Calculated properties

At the r²SCAN level, AmZnPO in R-3m shows a magnetisation of 1.01 T and a spin polarisation at Fermi level of 100 %.

At the r²SCAN+rVV10 level, C₁₄H₁₂Co₃N₂O₁₂ in P1̄ shows a magnetisation of 0.089 T.

According to r²SCAN, Mn₄CaP₁₂ in Im3̄ has a magnetisation of 0.27 T and a spin polarisation at Fermi level of -95 %.

According to r²SCAN+U, Cr₂NiBaO₈ in R3̄ has a magnetisation of 0.15 T.

At the r²SCAN level, Pt₆CrV in P4/mmm shows a magnetisation of 0.42 T and a spin polarisation at Fermi level of 48 %.

According to r²SCAN+rVV10, Eu₄KS₅ in C2/m has a magnetisation of 1.22 T and a spin polarisation at Fermi level of 100 %.

According to r²SCAN+U, PuNpCsO₆ in C2/m has a magnetisation of 0.20 T.

At the r²SCAN level, Pu₂MnCuO₈ in Cmmm shows a magnetisation of 0.65 T and a spin polarisation at Fermi level of 100 %.

At the r²SCAN+U level, VCu₂K₃Cl₉ in P3̄m1 shows a magnetisation of 0.10 T and a spin polarisation at Fermi level of -100 %.

At the r²SCAN level, Y2TiAlN in P4/mmm shows a magnetisation of 0.21 T and a spin polarisation at Fermi level of -1 %.

According to r²SCAN, V₂S₃ in C2/c has a magnetisation of 0.54 T and a spin polarisation at Fermi level of 100 %.

According to r²SCAN, YbPd2Si2 in I4/mmm has a magnetisation of 0.039 T and a spin polarisation at Fermi level of -50 %.

According to r²SCAN, Fe₃Zr₂Ge in P6₃/mmc has a magnetisation of 0.59 T and a spin polarisation at Fermi level of 29 %.

At the r²SCAN+U+rVV10 level, InTiSnCl6 in C2 shows a magnetisation of 0.046 T.

At the r²SCAN level, Ru₂CrV₅ in I4/mmm shows a magnetisation of 0.074 T and a spin polarisation at Fermi level of -36 %.

According to r²SCAN, SnZn₂Sr₅ in I4/mcm has a magnetisation of 0.030 T and a spin polarisation at Fermi level of 35 %.

At the r²SCAN+rVV10 level, Pa₃NaK₄Se₈ in R3̄m shows a magnetisation of 0.099 T and a spin polarisation at Fermi level of 100 %.

According to r²SCAN, TiCrPt6 in P4/mmm has a magnetisation of 0.32 T and a spin polarisation at Fermi level of 36 %.

According to r²SCAN+rVV10, UMgNa₂Te₄ in P2/m has a magnetisation of 0.096 T and a spin polarisation at Fermi level of 100 %.

At the r²SCAN+U level, NiAg₂NaF₆ in P2₁/c shows a magnetisation of 0.27 T and a spin polarisation at Fermi level of -100 %.

At the r²SCAN+U+rVV10 level, AgCu2Cl6 in P-1 shows a magnetisation of 0.18 T.

According to r²SCAN, Ti₄Sb in Imma has a magnetisation of 0.14 T and a spin polarisation at Fermi level of 29 %.

At the r²SCAN level, IrEuP in P2₁3 shows a magnetisation of 1.31 T and a spin polarisation at Fermi level of 79 %.

At the r²SCAN+rVV10 level, Eu₂TlBr₆ in P3̄1m shows a magnetisation of 0.45 T and a spin polarisation at Fermi level of 100 %.